Calculations on a Ga atom (bonded to 4 O; 3.46 Å from the defect) at an O vacancy holding two H (charge +2; as one H on metal and a hydroxyl; the missing O was bonded to 2 In and 2 Zn; nearest metals Zn at 1.9 Å, Zn at 2.0 Å, In at 2.3 Å, In at 2.7 Å and Ga at 3.5 Å) in a-InGaZnO₄ (low density, 5.24 g/cc) with r2SCAN meta-GGA (remark: not checked against measurements; a learned potential made the glass; without the cell's charged background, about 0.2 eV higher per unit of positive charge; with the core hole its sign may differ) yield a Ga 1s XPS binding energy shift (initial-state approximation) referenced to the mean of all Ga sites in the defect-free film of 0.15 eV and an initial-state ΔBE(Ga 1s) vs. the same atom without the defect of -0.20 eV.